tetragonal ZnNi4Y2As3 (P-4m2) | r2SCAN meta-GGA | electronic density of states near the Fermi level (within about 0.4 eV): 0.525 states/eV per atom
T′-lanthanum copper oxide (I4/mmm) | DFT-LDA | electronic density of states near the Fermi level (within about 0.4 eV): 0.332 states/eV per atom
tetragonal Pt9MnLa2 (P4/mmm), neutral platinum vacancy (site 3 of 4), 24-atom cell | r2SCAN meta-GGA | electronic density of states near the Fermi level (within about 0.4 eV): 0.609 states/eV per atom | DOS spin polarization near E_F: 3.74 % | total magnetization of the cell: 9.885 μ_B | maximum site-projected spin moment: 4.144 μ_B
Ti2Nb4CN5 (P1), B substituting for N (site 1 of 5), 1 in 15 | HSE06 hybrid DFT | electronic density of states near the Fermi level (within about 0.4 eV): 0.321 states/eV per atom
Y3C (Immm), Ca substituting for Y (site 1 of 2), 1 in 27 | r2SCAN+SOC | electronic density of states near the Fermi level (within about 0.4 eV): 1.003 states/eV per atom
cubic ZnAg2Mg (Fm-3m), cadmium atom occupying a magnesium lattice site, 1 in 8 | DFT-LDA | electronic density of states near the Fermi level (within about 0.4 eV): 0.269 states/eV per atom
rhombohedral Cu2MgBa (R-3m), gallium atom occupying a magnesium lattice site, 1 in 8 | optB88-vdW | electronic density of states near the Fermi level (within about 0.4 eV): 0.532 states/eV per atom
tetragonal GaAuMg2Sr (I4mm), zinc atom occupying a magnesium lattice site, 1 in 10 | HSE06 hybrid DFT | electronic density of states near the Fermi level (within about 0.4 eV): 0.479 states/eV per atom
monoclinic PtRh2LaB (P2/m), hafnium atom occupying a lanthanum lattice site, 1 in 6 | DFT (PBEsol) | electronic density of states near the Fermi level (within about 0.4 eV): 0.313 states/eV per atom
Sn2Ge13Si (Cm), neutral Sn interstitial, 32-atom cell | HSEsol (remark: doubtful: a label or description may not fit the structure that was computed) | electronic density of states near the Fermi level (within about 0.4 eV): 0.062 states/eV per atom
PdCu3 (P63/mmc) | mBEEF | electronic density of states near the Fermi level (within about 0.4 eV): 0.331 states/eV per atom
orthorhombic AlWO4 (Cmmm), boron atom occupying an oxygen lattice site (next to 1 Al and 2 W), 6.25% B | HSE06 hybrid DFT (remark: doubtful: the cell isn't fully relaxed) | electronic density of states near the Fermi level (within about 0.4 eV): 0.113 states/eV per atom
triclinic Ni7Hf3 (P-1), titanium atom occupying a hafnium lattice site (12-fold site), 8.33% Ti | AM05 | electronic density of states near the Fermi level (within about 0.4 eV): 0.699 states/eV per atom
monoclinic CoLa2Si2 (C2/m) | BEEF-vdW | electronic density of states near the Fermi level (within about 0.4 eV): 0.850 states/eV per atom
monoclinic Zn2Cu5CdAu8 (Cm), close pair | DFT (PBEsol) | electronic density of states near the Fermi level (within about 0.4 eV): 0.294 states/eV per atom | E_int of the pair (< 0 for attraction): -0.220 eV
rhombohedral Ag3Pt3Te8 (R-3m), iodine atom occupying a tellurium lattice site (next to 1 Ag and 3 Pt), 1 in 16 | r2SCAN meta-GGA | electronic density of states near the Fermi level (within about 0.4 eV): 0.539 states/eV per atom